Computed values

Q: What does DFT-r2SCAN give for ZrGe2SiO8 (Pm, #6) (remark: doubtful: the cell and its end members may not have kept one structure)?
A: The ΔH_mix relative to Ge3SiO8 (P2/m) and Zr3SiO8 (P2/m) is 52.44 meV per atom.

Q: What does DFT-r2SCAN give for ordered ZrGe0.5Si0.5O4 (P2/m, #10) (remark: doubtful: the cell and its end members may not have kept one structure)?
A: The ΔH_mix relative to Ge3SiO8 (P2/m) and Zr3SiO8 (P2/m) is 61.11 meV per atom.